Calculated properties

compound, space group, system, method, remark, result
amorphous In-Ga oxide (In:Ga = 1:5), -, "O atom (bonded to 3 Ga; 3.80 Å from the defect) at an O vacancy (charge 0; the missing O was bonded to 3 Ga; nearest metals Ga at 1.5 Å, Ga at 1.7 Å, Ga at 1.9 Å, Ga at 3.6 Å and Ga at 3.6 Å)", LAK on r²SCAN geometries, such values missed their lab check; a learned potential made the glass, ¹⁷O C_Q 4.80 MHz
Sb-site-doped InSb (F-43m) with 4.5×10²⁰ Te atoms per cm³ (3.12% of that sublattice), -, "neutral dopants in a periodic supercell, lattice constants fixed at the undoped r2SCAN+rVV10 values, without SOC", r²SCAN, the same calculation in HSE06 missed its lab check; the sampled k-points may miss some valleys, "absorption-edge upshift ΔE (undoped host + jellium, same electron concentration n) 1.009 eV; electron optical effective mass (undoped host, same electron concentration, jellium background) 0.180 mₑ; unscreened plasma frequency of the undoped host with the same number of electrons in a jellium background 1.86 eV"
clean AlN(10-10) surface, -, "N atom (in H7NSi3; bonded to 3 Si) of reacted trisilylamine (split into H7NSi3 (on N) and 2 × H (on Al)), surface coverage 1.08 nm⁻²", r²SCAN ΔSCF on r²SCAN+rVV10 geometries, "its lab check passed, but had no case like this; other products may be lower", "EB(N 1s) (adsorbate-free surface E_vac = 0, calibrated to one experimental line) 403.01 eV; N 1s chemical shift referenced to the substrate's own N 1s line 1.90 eV; initial-state contribution to the N 1s core-level shift relative to the substrate peak 1.43 eV; N 1s XPS shift due to final-state effects, measured from the substrate's own peak 0.47 eV"
amorphous indium gallium zinc oxide with an atomic ratio of In:Ga:Zn = 1:3:6, -, "O atom (bonded to 1 In and 3 Zn; 2.84 Å from the defect) at an O vacancy (charge +2; the missing O was bonded to 1 In and 3 Zn; nearest metals Zn at 2.0 Å, Zn at 2.0 Å, In at 2.4 Å, Zn at 2.5 Å and Zn at 2.9 Å)", LAK on r²SCAN geometries, such values missed their lab check; a learned potential made the glass, ¹⁷O C_Q -3.13 MHz
amorphous InGaZnO4 surface with 6.9 OH groups per nm², -, "band of the O-C stretch of CH bonded to two C and O (mixed with the C-C stretch of CH3 bonded to C; one mode per cell) at the reacting site before the step O-AlMe(OiPr)* + H2O → O-Al(OH)(OiPr)* + CH4 (earlier: AlMe2(OiPr) monomer binds at O-H and loses Me as CH4), cell covering 1.2 square nanometres", r²SCAN+rVV10, "not checked against measurements; one small patch, and a learned potential made the glass", "infrared intensity I⊥ (per cell, field perpendicular to the surface plane) 19 km/mol"
H-terminated 3C-SiC(001)-(2×1), -, "neutral N atom on C's site, cell cross-section 1.52 nm² parallel to the surface", rev-vdW-DF2//r²SCAN+rVV10, r2SCAN+rVV10 missed its lab check, "E_seg, L8 → L2 (negative if favorable) 0.29 eV; segregation energy from the eighth atomic layer to the fourth atomic layer (between the dimer rows) (negative if favourable) 0.18 eV; segregation energy from the eighth atomic layer to the fourth atomic layer (under a dimer row) (negative if favourable) 0.17 eV; energy of segregation from the 8th to the 6th atomic layer (negative when favoured) 0.12 eV"
O dangling bond (backed by one Hf) with added H near the interface of amorphous HfO2 on monolayer MoS2, -, "d_int = 2.0 Å (in a-HfO2, from interface #1)", r²SCAN+rVV10, one site in one model; this method missed its lab check, "relaxed O-H bond length, charge 0 0.974 angstrom; ωe of the O-H stretch, charge state 0 3537 1/cm; fundamental O-H stretch frequency (anharmonic), charge state 0 3274 1/cm; harmonic ν̃(O–D) for defect charge 0 2575 1/cm; O-D stretch frequency including anharmonicity, defect charge 0 2437 1/cm"
nitrogen vacancy with an added chlorine atom near the interface of Al2O3 deposited on Al0.25Ga0.75N(0001), -, "depth 1.5 Å in the Al0.25Ga0.75N, Ga-polar (0001) face against Al2O3, interface 1", HSE, one site in one model; this method missed its lab check, "Fermi-contact term A_iso for Ga-69, atom of highest spin density, q = +1 4321.0 MHz"
4H-SiC, P63mc, "Ga on Si's site next to interstitial O, in its lowest form at each charge", DD-r²SCAN, the pair may not be bound; not checked against measurements, "Ω_rel for q = -1 with EF at the valence-band maximum 14.5 Å^3; relaxation volume in charge state -1 with the Fermi level at the conduction band minimum 14.1 Å^3; strain derivative of the defect formation energy, dE_f/dε, for biaxial tension in the (001) plane, q = -1, EF at the VBM -460 meV/%; strain derivative of the defect formation energy for uniaxial stress along [100] (tensile strain positive), charge state -1, EF at the VBM, minimum over defect orientations -251 meV/%; max. dE_f/dε over orientations (uniaxial stress ∥ [100], tensile ε > 0, q = -1, EF = E_VBM) -49 meV/%"
monoclinic HfO2, P21/c, "vacancy of O next to a vacancy of O, on the O site with 4 Hf neighbours at a mean 2.20 Å and the O site with 4 Hf neighbours at a mean 2.20 Å, net spin 1 μB at charge -1 and 0 μB at charge -2", HSE, the spin is unsure; the host also self-traps holes; such values missed their lab check, full width at half maximum of the emission band at 0 K for hole capture at charge -2 0.43 eV
amorphous ternary oxide containing indium and zinc in a mole ratio of 1 to 1, -, "In atom (bonded to 7 O at 2.21 to 2.36 Å), defect-free quenched configuration #7", HSE06 on r²SCAN geometries, "such values missed their lab check, which had only other elements; a learned potential made the glass", ¹¹⁵In NQCC (C_Q) 134 MHz
Ga DB backed by three N atoms near the interface of SiO2 with the polar faces of GaN, -, "0.7 Å into the GaN from interface 1, the Ga face, (0001), of GaN against SiO2, total charge 0, reaction: among the atoms of Ga-Cl + H2O, a step that breaks Ga-O, Ga-O and Ga-Cl and forms Ga-Cl, Ga-O and Ga-O", HISS + transition-state theory with a kT/h prefactor, one path at one site in one model; a more direct path may be much lower; not checked against measurements, "forward rate per second, log10, at T = 125 °C -4.4; forward rate per second, log10, at T = 400 °C 2.9; lg kr at 125 °C, kr in s⁻¹ -9.7; lg kr at 400 °C, kr in s⁻¹ -0.3"
elementary step SiHF* + * → SiF* + H* on Ir(100), -, -, harmonic transition-state theory on r²SCAN+rVV10//rev-vdW-DF2, the same calculation in rev-vdW-DF2 missed its lab check on barriers; the saddle is mainly another motion than the bond's breaking, "200 °C forward rate constant, log10(k/s⁻¹) 12.4; 300 °C forward rate constant, log10(k/s⁻¹) 12.4; 400 °C forward rate constant, log10(k/s⁻¹) 12.4; lg(k_rev/s⁻¹) at 300 °C, site-normalised, unit coverages -3.8"
perovskite BaTiO3 with 2 Na for Ba and 2 Nb for Ti in 8 formula units, -, "one quasi-random cell, stress-free", LDA, not checked against measurements, "energy of formation from the perovskites, 0.75 BaTiO3 + 0.25 NaNbO3 72.9 meV per formula unit"
"rutile-type TiO2 with 4 substitutional V and 1 vacancy, both on the Ti sublattice, per 12 formula units", -, "most favorable arrangement found, P1 symmetry, no external stress", r²SCAN+rVV10, not checked against measurements; another form of the cell is lower in this method, relative contribution of O orbitals to the VB edge 0.97; V-projected weight of the conduction band edge 0.62; Ti-projected weight of the conduction band edge 0.25; O-projected weight of the conduction band edge 0.13
amorphous In-Ga-Zn oxide (In:Ga:Zn = 5:1:6), -, "Zn atom (bonded to 5 O; 3.57 Å from the defect) at an O vacancy holding one H (charge +1; as H on metal; the missing O was bonded to 3 In and 1 Zn; nearest metals Zn at 2.0 Å, In at 2.3 Å, In at 2.4 Å, In at 2.8 Å and In at 2.8 Å)", HSE06 on r²SCAN geometries, "such values missed their lab check; a learned potential made the glass; the sign means little, as η is near 1", nuclear quadrupole coupling constant C_Q of ⁶⁷Zn -18.5 MHz